hexagonal La2O3 (space group P-3m1), Hf–Hf complex (Hf_La–Hf_La), charge -1, spin 1/2, about C1 symmetry, nucleus: La with 7 O at 2.29 to 2.66 Å, 6.62 Å from the atom with the most spin by r2SCAN on HSE06 geometries (remark: this charge is never the stable one; the cell is far too small for this state) → net spin on the atom (in its Voronoi cell) 0.005 electrons
alpha-Al2O3 (space group R-3c), Ag on Al's site, charge +1, spin 1/2, about C1 symmetry, nucleus: O with 3 Al at 1.85 to 1.99 Å and 1 Ag at 2.12 Å, 2.12 Å from the atom with the most spin by r2SCAN on HSE06 geometries → net spin on the atom (in its Voronoi cell) 0.231 electrons
diamond cubic Si (space group Fd-3m), Se–Sn complex (Se_Si–Sn_Si), charge +1, spin 1/2, about C3v symmetry, nucleus: Si with 4 Si at 2.35 to 2.36 Å, 5.81 Å from the atom with the most spin, mean of 3 alike by PBEsol on HSE06 geometries (remark: probably depends on the cell's size) → net spin on the atom (in its Voronoi cell) 0.005 electrons
monoclinic HfO2, Si–W complex (Si_Hf–W_Hf), charge 0, spin 1, about C1 symmetry, nucleus: Si with 4 O at 1.65 to 1.72 Å, part of the defect, 3.65 Å from the atom with the most spin by PBEsol on HSE06 geometries → net spin on the atom (in its Voronoi cell) 0.011 electrons
alpha-quartz SiO2, Ge–Na complex (Ge_Si–Na_i), charge 0, spin 1/2, about C1 symmetry, nucleus: Si with 4 O at 1.60 to 1.63 Å, 3.06 Å from the atom with the most spin by HSE06 hybrid DFT (remark: this charge is never the stable one) → net spin on the atom (in its Voronoi cell) 0.002 electrons, net s spin on the atom (in its PAW sphere) -0.001 electrons, net p spin on the atom (in its PAW sphere) -0.001 electrons, net d spin on the atom (in its PAW sphere) 0.001 electrons
4H-SiC (space group P63mc), Sc on Si's site next to vanadium (V, which isn't a vacancy) on Si's site, 4H polytype, charge -1, spin 1/2, on the quasi-cubic site of Si and the quasi-cubic site of Si, about C1 symmetry, nucleus: V with 4 C at 1.88 to 2.00 Å, part of the defect and with the most spin by HSE06 hybrid DFT → net spin on the atom (in its Voronoi cell) 1.024 electrons, net s spin on the atom (in its PAW sphere) 0.009 electrons, net p spin on the atom (in its PAW sphere) 0.001 electrons, net d spin on the atom (in its PAW sphere) 0.997 electrons
monoclinic ZrO2 (space group P21/c), Y–vacancy complex (Y_Zr–v_O), charge 0, spin 1/2, on the O site with 3 Zr at a mean 2.09 Å, about C1 symmetry, nucleus: Zr with 6 O at 2.04 to 2.26 Å, with the most spin by DD-PBE0 on HSE06 geometries → net spin on the atom (in its Voronoi cell) 0.305 electrons
rutile SnO2, Au at the Sn position (Au_Sn), charge -1, spin 1, about D2h symmetry, nucleus: Sn with 6 O at 2.02 to 2.08 Å, 3.73 Å from the atom with the most spin, mean of 4 alike by r2SCAN on HSE06 geometries (remark: the ground state is unsure) → net spin on the atom (in its Voronoi cell) 0.004 electrons
zinc-blende GaAs (space group F-43m), O–Si complex (O_As–Si_Ga), charge -1, spin 1/2, about Cs symmetry, nucleus: Ga with 3 As at 2.53 to 2.69 Å and 1 Ga at 2.84 Å, with the most spin, mean of 2 alike by r2SCAN on HSE06 geometries (remark: this charge is never the stable one) → net spin on the atom (in its Voronoi cell) 0.187 electrons
Si2N2O (space group Cmc21), Cr at the Si position (Cr_Si), charge -2, spin 2, about C1 symmetry, nucleus: Si with 1 O at 1.64 Å and 3 N at 1.65 to 1.74 Å, 2.97 Å from the atom with the most spin by PBEsol on HSE06 geometries → net spin on the atom (in its Voronoi cell) 0.020 electrons
zinc-blende Si0.5Ge0.5, Mn at an interstitial site (Mn_i), an ordered alloy, charge 0, spin 3/2, about C3v symmetry, nucleus: Si with 4 Ge at 2.40 Å, 4.59 Å from the atom with the most spin, mean of 6 alike by HSE06 hybrid DFT (remark: the ground state is unsure) → net spin on the atom (in its Voronoi cell) -0.004 electrons, net s spin on the atom (in its PAW sphere) -0.001 electrons
HfZrO4 (space group Pc), F on O's site next to Sc on Hf's site, polar orthorhombic phase, Hf and Zr in alternate (001) planes, charge -1, spin 1/2, on the O site with 2 Hf and 1 Zr at a mean 2.11 Å, about C1 symmetry, nucleus: Hf with 7 O at 2.06 to 2.32 Å, 3.26 Å from the atom with the most spin by PBEsol on HSE06 geometries → net spin on the atom (in its Voronoi cell) 0.082 electrons
HfSiO4 (space group I41/amd), Al on Si's site next to F on O's site, charge +1, spin 1/2, about C1 symmetry, nucleus: F with 1 Al at 1.73 Å and 2 Hf at 2.19 to 2.48 Å, part of the defect, 2.78 Å from the atom with the most spin by r2SCAN on HSE06 geometries → net spin on the atom (in its Voronoi cell) 0.002 electrons